compound; symmetry; case; functional; plasma energy in r2SCAN [eV]
Sb1 Sc2 Te1; No. 166; spin-orbit: if heavy; the bands' velocities (r2SCAN, with PBEsol's spin-orbit correction); 4.05